Within DFT-HSE06, FeNb₆As₂ in P6̄2m is found to have a calculated bandgap energy of 0.00 eV.
The point defect V_I⁰ in TcCs₂Br₄I₂ in I4/mmm (cell size N_atoms = 36) was studied in vdW-DF3-opt1 (remark: doubtful: a missing or small moment may come from starting with too little spin, or none), where its DOS within ~0.4 eV of EF equals 0.872 states/eV per atom.